Calculated properties

InSbSe (space group Pm), sheet, 1 layer by rVV10 (remark: doubtful) -> ionization energy 5.26 eV
Mg6In2Ga (space group P-62m) by DFT (LDA) -> calculated band gap 0.00 eV
NaB6C (space group Amm2) by DFT-r2SCAN -> elastic Debye temperature 1376 K
Mg2Sc3Pd3 (space group P63/mcm), Ti substituting for Sc, 1 in 12 by DFT-PBEsol -> density of states within about 0.4 eV of the Fermi level 0.761 states/eV per atom
ZrAu3(1 0 0) (space group Pmmn), t_film = 4.8 Å by DFT-HSE06 (remark: doubtful: it includes the strain energy of another functional's geometry) -> surface energy 1.13 J/m2
Pd2Au4In3 (space group C2/c) by DFT-r2SCAN -> lattice constant a 12.83 Å, lattice constant b 9.779 Å, lattice constant c 5.266 Å, density 13.60 g/cm³, mean distance to the nearest neighbour 2.786 Å, β of the conventional cell 96.33 °
CaGe2O5 (space group P-1), carbon-for-oxygen substitution (C_{O}) (site 1 of 5), substituted fraction x = 1/20 by MACE-MPA-0 (machine-learned potential) (remark: doubtful) -> substitution energy 7.29 eV
Rb2TiF5(0 1 0) (space group Immm), t_film = 9.5 Å by DFT (LDA) (remark: doubtful: it includes the strain energy of another functional's geometry) -> surface energy 0.56 J/m2
Ti3Cu2O(0 0 1) (space group P4132), t_film = 5.0 Å by vdW-DF-cx (remark: doubtful: it includes the strain energy of another functional's geometry) -> surface energy 2.64 J/m2
La2RhAu3Zn4 (space group P-4m2), neutral zinc-on-gold antisite (Zn_{Au}) (4-fold site), 30-atom host supercell by DFT-r2SCAN -> density of states within about 0.4 eV of the Fermi level 0.575 states/eV per atom
CaAl2Se4, (100)-oriented film, thickness: approx. 7 Å, indexing: ordered cell, substitution: Te for outermost Se by DFT-PBEsol -> mean distance to the nearest neighbour 2.552 Å, height between the outermost atoms 7.004 Å, distance from a replaced site to the nearest atom of the rest of the film 2.604 Å
Rb2AgBr3Cl (space group Amm2) by AM05 -> density of states within about 0.4 eV of the Fermi level 0.341 states/eV per atom
YScCu2 (space group P4/mmm), (110) surface, 4.7 Å film by HISS (remark: doubtful) -> density of states within about 0.2 eV of the Fermi level 0.714 states/eV per atom
TaW3Se8 (space group P-6m2), Sb substituting for W (site 2 of 2), 1 in 9 by rev-vdW-DF2 -> density of states within about 0.4 eV of the Fermi level 0.313 states/eV per atom
Zn3S2Te (space group P3m1) by DFT (LDA) -> elastic constant C33 134.0 GPa, elastic constant C44 26.78 GPa, Poisson's ratio (Hill average) 0.305
Cu5Al (space group P-62m), (10-10) surface, 11.5 Å film by DFT-PBEsol -> calculated band gap 0.00 eV